Calculated properties

rutile SnO2 (#136), Rh_{Sn} defect, charge +1, spin 1, about D2h symmetry, nucleus: O with 1 Rh at 1.96 Å and 2 Sn at 2.10 to 2.13 Å, 1.96 Å from the atom with the most spin, mean of 4 alike
functional: r2SCAN on HSE06 geometries
remark: in a test radical the isotropic part was over 25% off the all-electron value
¹⁷O isotropic hyperfine coupling constant: -8.36 MHz
uniaxial hyperfine constant b of the oxygen-17 nucleus (A∥ = a + 2b): -11.3 MHz

alpha-Al2O3, C_{Al}–F_{O} center, charge +3, spin 1/2, about C1 symmetry, nucleus: O with 4 Al at 1.87 to 2.06 Å, 2.43 Å from the atom with the most spin
functional: PBEsol on HSE06 geometries
¹⁷O isotropic hyperfine coupling constant: -14.1 MHz
uniaxial hyperfine constant b of the oxygen-17 nucleus (A∥ = a + 2b): -31.6 MHz
spin-up minus spin-down electron count in the atom's Voronoi cell: 0.196 electrons

monoclinic HfO2 (P21/c), C on O's site next to Nb on Hf's site, charge +2, spin 1/2, on the O site with 3 Hf at a mean 2.08 Å, about C1 symmetry, nucleus: O with 3 Hf at 2.05 to 2.11 Å, 2.8 Å from the atom with the most spin
functional: PBEsol on HSE06 geometries
¹⁷O isotropic hyperfine coupling constant: -6.52 MHz
uniaxial hyperfine constant b of the oxygen-17 nucleus (A∥ = a + 2b): -3.27 MHz
eQV_zz/h at the ¹⁷O nucleus: -0.60 MHz
spin-up minus spin-down electron count in the atom's Voronoi cell: 0.022 electrons

monoclinic Ga2O3, Ge_{Ga}–N_{O} center, charge +1, spin 1/2, on the Ga site with 4 O at a mean 1.84 Å and the O site with 3 Ga at a mean 1.87 Å, about C1 symmetry, nucleus: O with 3 Ga at 1.84 to 1.94 Å, 2.93 Å from the atom with the most spin
functional: r2SCAN on HSE06 geometries
remark: in a test radical the isotropic part was over 25% off the all-electron value
¹⁷O isotropic hyperfine coupling constant: -5.85 MHz
uniaxial hyperfine constant b of the oxygen-17 nucleus (A∥ = a + 2b): -6.02 MHz